Calculated properties

Crystal  Space group  Functional  Remark  Magnetic moment [μ_B/atom]
monoclinic FeScAlCrTe$_{6}$  #4  r²SCAN+rVV10  -  0.0
hexagonal ScSi  #189  r²SCAN  -  0.0
Ca2NiAg  C2/m  r²SCAN  the magnetic order is undecided  0.0
MgAl2Se4  C2/m  r²SCAN  -  0.0
tetragonal AgCuZnGeTe$_{4}$  #82  r²SCAN+rVV10  -  0.0
orthorhombic Sr$_{2}$AlIrS$_{5}$  #63  r²SCAN  -  0.0
orthorhombic In$_{3}$Ti$_{2}$S$_{8}$  #44  r²SCAN  -  0.0
orthorhombic Mn$_{2}$SnBi  #62  r²SCAN  -  1.8
Ba4CoS5  P21/m  r²SCAN  -  0.0
Ag11Au5Te8  C2  r²SCAN+rVV10  -  0.0
triclinic MnTi$_{2}$GeO$_{6}$  #1  r²SCAN+U  -  0.0
orthorhombic BaHfTe$_{2}$  #63  r²SCAN  the magnetic order is undecided  0.0
monoclinic GaSnO$_{2}$  #12  r²SCAN+rVV10  -  0.0
Cu6In  R-3m  r²SCAN  -  0.0
triclinic Cu$_{4}$AuPO$_{4}$  #1  r²SCAN+rVV10  the magnetic order is undecided  0.0
monoclinic Sr$_{2}$Zn$_{2}$SiN$_{4}$  #14  r²SCAN  -  0.0
tetragonal Bi$_{2}$FeO$_{5}$  #90  r²SCAN+U  -  0.4
trigonal PdIn$_{2}$GeTe$_{5}$  #164  r²SCAN+rVV10  -  0.0
orthorhombic K$_{2}$SiP$_{2}$  #72  r²SCAN  -  0.0
Cr3O8  C2/m  r²SCAN+U+rVV10  -  0.0
tetragonal CsPbSn  #121  r²SCAN  -  0.0
orthorhombic K$_{3}$Cu$_{2}$O$_{5}$  #65  r²SCAN+U  -  0.0
CuZn3Fe8O16  C2  r²SCAN+U  the magnetic order is undecided  1.1
tetragonal LiMnAl$_{2}$  #123  r²SCAN  -  0.0